{"formula": "Y3Ge2", "sg": "R-3m", "xc": "BEEF-vdW", "average DOS within approximately ±0.2 eV of the Fermi level [states/eV per atom]": 1.285}